DFT results

formula & system & method & remark & result \\
\hline
otherwise H-saturated Si(110) surface & band of the Si-H stretch of SiH bonded to Ge and two Si (one mode per cell) at the reacting site after the step SiH2Cl* → SiH* + HCl(g) (at two bonded surface atoms (Ge-SiH2Cl and Ge-H)), 1.3 nm² surface cell & rev-vdW-DF2 & the product may have lower forms & mean bond length ⟨r⟩ of the stretching bonds 1.509 angstrom \\
amorphous SiO2 with 4.1 OH per nm² & band of the O-H stretch of hydrogen-bonded OH bonded to Si (the higher in wavenumber of 2 such; one mode per cell) at the reacting site after the step O-H* + O-Hf(C5H5)(NMe2)2* → (O)2Hf(C5H5)(NMe2)* + HNMe2 (earlier: HfCp(NMe2)3 binds at O-H and loses NMe2 as HNMe2), 1.5 nm² cell & DFT-PBEsol & one small patch, and a learned potential made the glass; the product may have lower forms & mean bond length ⟨r⟩ of the stretching bonds 1.004 angstrom \\
hydroxylated α-Al$_2$O$_3$(0001) surface with 15.3 bridging OH groups per nm² & band of the O-H stretch of hydrogen-bonded OH bonded to two Al and Hf (2 modes per cell) at the reacting site before the step O-HfCl3* + H2O → O-HfCl2(OH)* + HCl (earlier: HfCl4 binds at O-H and loses Cl as HCl), 1.4 nm² surface cell & r²SCAN+rVV10 & - & mean bond length ⟨r⟩ of the stretching bonds 0.986 angstrom; Cartesian force constant of the bonded pair projected onto the bond axis 38.9 eV/Å²; hydrogen-bonded H···O separation 2.03 angstrom \\
Ge(100)-(2×1) with coadsorbed OH and H (one pair per dimer, all OH along one edge of the dimer row) & band of the symmetric C-H stretch of CH3 bonded to N (mixed with the C-H stretch of CH2 bonded to C and N; 3 modes per cell) at the reacting site after the step O-H* + Hf(NEtMe)4 → O-Hf(NEtMe)3* + HNEtMe, 1.3 nm² surface cell & rev-vdW-DF2 & the product may have lower forms & mean bond length ⟨r⟩ of the stretching bonds 1.110 angstrom \\
hydroxylated monoclinic HfO$_2$($\bar{1}$11) slab carrying 2.3 bridging and 2.3 terminal OH groups per square nanometer & band of the symmetric C-O stretch of O bonded to C and Hf (mixed with the C-C stretch of C bonded to C and two O; skeletal bend at C bonded to C and two O; one mode per cell) at the reacting site after the step OH* + CF3COOH → O2CCF3* + H2O, 1.3 nm² surface cell & DFT-PBEsol & the product may have lower forms & mean bond length ⟨r⟩ of the stretching bonds 1.264 angstrom \\
β-Si$_3$N$_4$(0001) with NH$_2$ and NH coverages of 6.0 and 6.0 nm⁻² & band of the antisymmetric N-H stretch of weakly hydrogen-bonded NH2 bonded to Si (9 modes per cell), 1.5 nm² surface cell & DFT-PBEsol & - & mean bond length ⟨r⟩ of the stretching bonds 1.023 angstrom \\
(11$\bar{2}$0)-oriented 4H-SiC with hydrogen surface termination outside the reaction site & band of the Si-H stretch of SiH bonded to three C (the lower in wavenumber of 2 such; one mode per cell) at the reacting site before the step SiH4(g) → SiH3* + H* (at two bonded surface atoms (bare Si and bare C)), 1.1 nm² surface cell & rev-vdW-DF2 & - & mean bond length ⟨r⟩ of the stretching bonds 1.505 angstrom \\
hydroxylated MgO(111), with 13.1 bridging OH per nm² & band of the Mo-O stretch of O bonded to three Mg and Mo (mixed with the skeletal bend at Mg bonded to six O; one mode per cell) at the reacting site after the step O-H* + MoO2Cl2 → O-MoO2Cl* + HCl, 0.9 nm² surface cell & DFT-PBEsol & the product may have lower forms & mean bond length ⟨r⟩ of the stretching bonds 1.847 angstrom \\
AlN(10$\bar{1}$0) passivated with one NH$_2$ group on every outermost Al and one H atom on every outermost N & band of the Al-N stretch of NH2 bonded to Al and Hf (one mode per cell) at the reacting site after the step N-H* + HfCl4 → N-HfCl3* + HCl, 0.9 nm² surface cell & HSE06-D3(BJ) & the product may have lower forms & mean bond length ⟨r⟩ of the stretching bonds 1.898 angstrom \\
GaN(0001), with OH on three in four of the top Ga atoms and H2O on the rest & band of the Ga-O stretch of OH2 bonded to Ga (mixed with the torsion of OH bonded to Ga; 3 modes per cell), 1.0 nm² cell & rev-vdW-DF2 & the slab has an unscreened polarization field & mean bond length ⟨r⟩ of the stretching bonds 1.958 angstrom \\
bare Al(111) & band of the Al-Cl stretch of Cl bonded to Al (one mode per cell) at the reacting site after the step HfCl4 → HfCl3* + Cl*, 1.1 nm² cell & DFT-PBEsol & the product may have lower forms & mean bond length ⟨r⟩ of the stretching bonds 2.179 angstrom \\